Calculated properties

At the r²SCAN+rVV10 level, rubidium gold hydride (RbAuH) (#65) shows an average electron effective mass of 0.37 m_e. According to r²SCAN, La4Rh2Pd (I-42d) (remark: metallic, and in good metals electrons carry most of the heat) has a K/μ of 3.68, a longitudinal acoustic velocity of 3.21 km/s, a S-wave velocity V$_S$ of 1.44 km/s, an average sound velocity of 1.62 km/s, a Debye characteristic temperature of 161 K and a minimal lattice thermal conductivity (k$_{min}$) of 0.38 W m-1 K-1. At the r²SCAN level, Tl$_2$NpO$_2$F$_4$ (#12) shows an atomic volume of 18 A^3/atom. At the r²SCAN level, ScMg$_2$Ru intermetallic (#99) shows an atomic volume of 19 A^3/atom. According to r²SCAN, calcium gold antimonide (CaAu$_3$Sb$_2$) (#71) has a V$_{zz}$ at the Ca nucleus of 2.01 ×10²¹ V/m², an electric field gradient asymmetry η at the calcium nucleus of 0.29, a magnitude of the Ca quadrupole coupling constant of 1.99 MHz and a highest Ca NQR frequency of 0.422 MHz. At the r²SCAN level, sodium molybdenum nitride (Na$_3$MoN$_3$) (#9) shows an elastic modulus c$_{44}$ of 32.4 GPa, an elastic modulus c$_{55}$ of 29.0 GPa, an elastic modulus c$_{66}$ of 36.4 GPa, an elastic modulus c$_{15}$ of -7.6 GPa, an elastic modulus c$_{25}$ of 2.2 GPa and an elastic modulus c$_{35}$ of 3.5 GPa. According to r²SCAN, Hf$_6$PtIn$_2$ intermetallic (#189) has a CIELAB lightness L* of 76, an a* (CIELAB colour) of 0.00, a colour coordinate b* of 0.00 and a CIELAB chroma C* of 0.00. At the r²SCAN level, strontium rhodium copper antimonide (Sr$_2$Rh$_3$CuSb$_4$) (#115) shows a calculated energy band gap of 0.0 eV.